hydroxylated monoclinic HfO2(001), with 7.6 bridging OH per nm², then modified (added HCl: 7.6 per nm²), recoil ejection of HCl from the surface, single trajectory, 0.3624 eV kick to the whole HCl along the outward normal, not covalently bound, Cl topmost, 1.06 nm² surface cell at 0 K by r2SCAN molecular dynamics => magnetic moment summed over the atomic spheres of the HCl at 38.8 fs 0.00 μ_B, magnetic moment summed over the atomic spheres of the HCl at 83.8 fs 0.00 μ_B, magnetic moment summed over the atomic spheres of the HCl at 139.3 fs 0.00 μ_B